Computed values

Formula  Symmetry  System  Functional  Remark  Result
hafnium tantalum niobium carbide (HfTa2Nb3C6)  P4mm  -  PET-MAD-S 1.6 (machine-learned potential)  without LO-TO splitting  highest zone-center phonon 604 cm-1
Nb8Ir intermetallic  I4/mmm  -  DFT-PBEsol  without LO-TO splitting  highest zone-center phonon 235 cm-1
PdCu6Zn  P4/mmm  -  TPSS  doubtful: it includes the strain energy of another functional's geometry  formation energy -0.09 eV/atom
SrCa3Cu intermetallic  Pm-3m  on the lattice of SrCa3Pt  DFT-PBEsol  -  resistivity at 300 K 18.3 μΩ cm